First-principles data

the reaction Al(CH3)2* + TiCl4* → Al(CH3)2Cl* + TiCl3* on Al-terminated Al3Ti(110) was studied in harmonic transition-state theory on optB88-vdW//rev-vdW-DF2 (remark: the same calculation in rev-vdW-DF2 missed its lab check on barriers; further bonds break past the saddle), where its log10 of the forward rate constant in s⁻¹ (200 °C, per site at unit coverages) equals 7.3, its log10 of the forward rate constant in s⁻¹ (300 °C, per site at unit coverages) equals 8.2 and its log10 of the forward rate constant in s⁻¹ (400 °C, per site at unit coverages) equals 8.9.
One H2 molecule in SiN:H (amorphous, H content 20 at.%, model Si44N62H26) (guest in the most stable position of one cell, its centre 2.2 Å from the nearest atom of the empty glass, nearest guest–host pair H–H at 2.15 Å) was studied in r2SCAN+rVV10 (remark: not checked against measurements; the glass is a bond-switching model), where its solution energy (from the free gas, negative if bound) equals 0.01 eV and its zero-point correction to the solution energy equals 0.10 eV.
Within rev-vdW-DF2//r2SCAN+rVV10, a neutral In atom on Si's site in clean strained-Si (001) surface (2×1, −1.5% in-plane strain) (A = 2.29 nm² per surface cell) (remark: r2SCAN+rVV10 missed its lab check; may include the trapping of the dopant's carrier) is found to have a segregation energy from the ninth atomic layer to the top atomic layer (negative if favourable) of -1.35 eV, a segregation energy from the ninth atomic layer to the second atomic layer (negative if favourable) of -0.84 eV, a segregation energy from the ninth atomic layer to the third atomic layer (between the dimer rows) (negative if favourable) of -0.53 eV, a segregation energy from the ninth atomic layer to the third atomic layer (under a dimer row) (negative if favourable) of -0.82 eV, a segregation energy from the ninth atomic layer to the fourth atomic layer (between the dimer rows) (negative if favourable) of -0.35 eV and a segregation energy from the ninth atomic layer to the sixth atomic layer (negative if favourable) of -0.07 eV.
Within scalar-relativistic r2SCAN, an isolated pair of neutral Fe and Tc atoms (lowest electronic state found, classical scattering by the repulsive part of the potential, Tc striking Fe at rest, by laboratory energy) (remark: not checked against measurements) is found to have a nuclear stopping cross section (at 275 eV) of 452 eV Å², a nuclear stopping cross section (at 826 eV) of 892 eV Å², a nuclear stopping cross section (at 2753 eV) of 1730 eV Å² and a nuclear stopping cross section (at 8260 eV) of 2760 eV Å².
gaseous GaBr3(SMe2) (name: tribromo(dimethyl sulfide)gallium) was studied in ωB97X-D3(BJ), where its Hirshfeld charge on the Ga atom equals 0.30 e, its least positive Hirshfeld charge on one Br atom equals -0.22 e, its most positive Hirshfeld charge on one Br atom equals -0.21 e and its Hirshfeld charge on the dimethyl sulfide ligand equals 0.34 e.
Within LAK on r2SCAN geometries, an O atom (bonded to 2 In and 2 Zn; 3.75 Å from the defect) at interstitial H (charge +1; as a hydroxyl; nearest metals In at 2.6 Å, In at 2.7 Å, In at 2.8 Å, Ga at 2.8 Å and Zn at 2.9 Å) in amorphous InGaZnO4 (cooled at 270 K/ps) (remark: such values missed their lab check; a learned potential made the glass; includes a lasting rearrangement of the glass) is found to have a quadrupole coupling C_Q of ¹⁷O of 3.80 MHz.
Interstitial C in zinc-blende SiGe [F-43m] (an ordered alloy, charge -1, spin 1/2, about Cs symmetry, nucleus: Si with 1 C at 1.78 Å and 3 Ge at 2.37 to 2.49 Å, 3.07 Å from the atom with the most spin) was studied in DD-PBE0 on HSE06 geometries, where its net spin on the atom (in its Voronoi cell) equals 0.017 electrons.
Within r²SCAN, the complex formed by a substitutional tin dopant and a silicon vacancy (Sn(Si)–v(Si)) in elemental silicon (Si) (lowest-energy state along the hop path) (remark: this method missed its lab check) is found to have a relaxation volume (charge -1, Fermi level at the valence band top) of -10.9 Å³ and a relaxation volume (charge -1, Fermi level at the conduction band bottom) of -8.1 Å³.
MeOH adsorbed on bare α-MoO3(010) (coverage 0.77 × 10¹⁴ cm⁻², molecular state) was studied in r2SCAN+rVV10, where its net Bader charge on the adsorbate equals 0.02 e and its vacuum level shift on adsorption equals -0.40 eV.
Within scalar-relativistic r2SCAN, a neutral P atom interacting with a neutral In atom in vacuum (lowest-energy state found, zero impact parameter, as a function of c.m. collision energy) (remark: not checked against measurements) is found to have a distance of closest approach (at 1000 eV) of 0.556 Å and a distance of closest approach (at 3000 eV) of 0.3771 Å.
Within binary-encounter-Bethe (BEB) theory on Hartree-Fock orbitals with an ωB97M-V threshold, gaseous LaHCl2 (name: dichlorohydridolanthanum) (remark: not checked against measurements; Hartree-Fock's electronic state may differ from DFT's) is found to have a peak total electron-impact ionization cross section of 12.2 Å² and an electron energy at the peak of the ionization cross section of 66 eV.
the reaction Si3H8* → SiH3SiH2* + SiH3* on Si-terminated NbSi2(10-12) was studied in rev-vdW-DF2 (remark: this method missed its lab check; it probably has a faster way to split; no saddle was found on the path), where its energy of the proposed path's top above the adsorbed reactant equals 0.00 eV and its energy of the proposed path's top relative to the gas-phase reactant equals -1.53 eV.
gaseous Hf(MeCp)2(OMe)⁻ (singlet, anion of: methoxobis(methylcyclopentadienyl)hafnium) was studied in ωB97X-D3(BJ) (remark: more diffuse functions might bind the anion more), where its Hirshfeld charge on the Hf atom equals 0.34 e, its least positive Hirshfeld charge on one methylcyclopentadienyl ligand equals -0.51 e, its most positive Hirshfeld charge on one methylcyclopentadienyl ligand equals -0.49 e and its Hirshfeld charge on the methoxo ligand equals -0.34 e.
Within r²SCAN, an H on metal at an O vacancy holding two H (charge 0) in amorphous In-Ga-Zn oxide (In:Ga:Zn = 3:1:2) (remark: such values missed their lab check, which had only other elements; a learned potential made the glass; some sites include a lasting rearrangement of the glass) is found to have a size of the quadrupole coupling C_Q of ²H (mean over 10 sites) of 0.059 MHz, a size of the quadrupole coupling C_Q of ²H (lowest of 10 sites) of 0.036 MHz, a size of the quadrupole coupling C_Q of ²H (highest of 10 sites) of 0.088 MHz and a scatter (1σ) of the size of the quadrupole coupling C_Q of ²H (over 10 sites) of 0.015 MHz.
Within ωB97M-V/SMD//B3LYP-D4, the second transition state for cleavage of the Ge–Si bond in the SiGe cluster model Ge(GeH3)2(OH)-SiH3 by OH⁻ in water (3 further explicit waters, etchant at 1 mol/L, associative path; at this point: Ge-Si breaks) is found to have a Ge-Si Wiberg bond order (bond to the leaving group) of 0.12, an intrinsic atomic orbital charge on the central Ge of 0.87 e and an intrinsic atomic orbital charge on the leaving Si of -0.30 e.
gaseous ReOF5 (name: pentafluorooxorhenium) was studied in r2SCAN-D4//ωB97X-D3(BJ) (remark: not checked against measurements), where its vertical ionization energy equals 13.79 eV, its adiabatic ionization energy equals 12.94 eV, its vertical electron affinity equals 3.61 eV, its adiabatic electron affinity equals 4.04 eV and its anion vertical detachment energy equals 4.38 eV.
A nitrogen dopant on an oxygen site (N(O)) in hexagonal lanthanum(III) oxide [P-3m1] (charge 0, spin 1/2, on the O site with 6 La at a mean 2.73 Å, about D3d symmetry, nucleus: O with 4 La at 2.37 to 2.43 Å, 3.14 Å from the atom with the most spin, mean of 6 alike) was studied in PBEsol on HSE06 geometries, where its isotropic ¹⁷O hyperfine coupling a equals -0.41 MHz, its axial ¹⁷O hyperfine coupling b (A∥ = a + 2b) equals -1.52 MHz, its quadrupole coupling eQVzz/h of ¹⁷O equals -0.35 MHz and its net spin on the atom (in its Voronoi cell) equals 0.009 electrons.
Within r²SCAN, aluminium (Al) [Fm-3m] ((111)[1-10] shear loading, all other σij = 0) (remark: past the first instability in r2SCAN) is found to have a stiffness of the softest long-wavelength acoustic wave (at 17.5% shear strain) of 6.8 GPa.
One Ne atom in densified glassy SiO2 (at rest in the lowest-energy site of one cell, centered 2.63 Å from the nearest atom of the pristine glass, shortest contact Ne–O 2.71 Å) was studied in r2SCAN+rVV10 (remark: the glass is a bond-switching model), where its harmonic wavenumber of the guest with the glass held still (highest mode) equals 170 cm-1, its harmonic wavenumber of the guest with the glass held still (2nd highest mode) equals 120 cm-1 and its harmonic wavenumber of the guest with the glass held still (3rd highest mode) equals 90 cm-1.
an O vacancy in a sandwich of amorphous HfO2 between Ti3AlC(001) electrodes (in amorphous HfO2, 7.0 Å from the outermost electrode layer at interface 1, site with 4 Hf nearest neighbours, areal density 7.2×10¹³ cm⁻²) was studied in r²SCAN (remark: one site in one model), where its number of Bader electrons that the electrode gains from the defect equals -0.02 and its shortest distance across the vacancy, Hf-Hf equals 3.27 Å.
Within r2SCAN-D4//ωB97X-D3(BJ), gaseous WH2(SiH3)Cp (remark: a ground state's spin is unsure; strong spin-orbit coupling is left out) is found to have an energy of the singlet relative to the triplet of 11.0 kJ/mol.
BaTiO3 (perovskite) ((111) film at +2% biaxial strain, space group Cm, pseudocubic axes a ≤ b ≤ c, single domain at 0 K and fixed strain) was studied in DFT-LDA (remark: the same calculation in r2SCAN+rVV10 missed its lab check; the cell is polar, so this may be a frozen ferroelectric's response; r2SCAN+rVV10 missed a lab check of how strain shifts anatase's soft mode), where its polarization induced by 1 MV/cm (normal to the film, in the softer sense) equals 4.20 μC/cm² and its energy density stored at 1 MV/cm (normal to the film, in the softer sense) equals 2.12 J/cm³.
a polar o-phase (Pca21) ZrO2 (100) film with 6 layers of metal ions and vacuum on both sides (ε_biaxial = +1.5%, bare slab, polar axis ∥ [001]) was studied in r2SCAN+rVV10 (remark: not checked against measurements; it may have no barrier to the lower form; only metastable; the k-mesh can miss a band edge), where its electron affinity (from the bulk band edge, mean of both faces) equals 3.37 eV.
The etch reaction CoCl2(s) + CH3CN(g) → CoCl2(CH3CN)(g) of CoCl2 bulk phase [R-3m] was studied in r2SCAN+rVV10, where its overall reaction energy per atom removed equals 1.29 eV.